Compound & Space group & Functional & Average volume per atom [Å^3/atom] \\
\hline
La₃Mg₃Ni₂Cu & P6̄2m & r2SCAN & 22.6 \\
CsIrGa₄Sb₂ & P4/mmm & r2SCAN & 25.6 \\
InAlS₂ & C2/c & r²SCAN+rVV10 & 24.5 \\
TiVCN & R3m & r2SCAN & 9.3 \\
SrCaNd₂Ga₂O₈ & P2₁ & rev-vdW-DF2 & 13.0 \\
LiY₂FeO₆ & P2₁/c & r²SCAN+rVV10 & 10.4 \\
H₂SiCO & P6̄2m & r²SCAN+rVV10 & 10.0 \\
Y₃CuSiS₇ & P6₃ & r2SCAN & 20.1 \\